Compound & System & Functional & Remark & Initial-state chemical shift of the O 1s binding energy from its mean in the defect-free film [eV] & Initial-state chemical shift of the O 1s XPS binding energy from the same atom's defect-free value [eV] \\
\hline
a-InGaZnO (In:Ga:Zn = 10:1:1) & O atom (bonded to 2 In and 1 Ga; 3.15 Å from the defect) at interstitial H (charge -1; as a hydroxyl; nearest metals In at 2.4 Å, In at 2.7 Å, In at 2.8 Å, Ga at 2.9 Å and In at 3.4 Å) & r2SCAN & not checked against measurements; a learned potential made the glass; the structure isn't a minimum in HSE06; it may ionize in a larger cell; metals trap two of the electrons, and in HSE06 such forms are almost never as stable as charge +1; includes a lasting rearrangement of the glass; without the cell's charged background, about 0.2 eV higher per unit of positive charge; with the core hole its sign may differ & -0.36 & -0.44 \\
a-InGaZnO (In:Ga:Zn = 2:3:1) & O atom (bonded to 2 In and 1 Ga; 2.69 Å from the defect) at an O vacancy holding one H (charge +1; as H on metal; the missing O was bonded to 2 In and 2 Ga; nearest metals Ga at 1.9 Å, Ga at 2.4 Å, In at 2.4 Å, In at 2.8 Å and In at 3.4 Å) & r2SCAN & not checked against measurements; a learned potential made the glass; without the cell's charged background, about 0.2 eV higher per unit of positive charge; with the core hole its sign may differ & 0.10 & 0.03 \\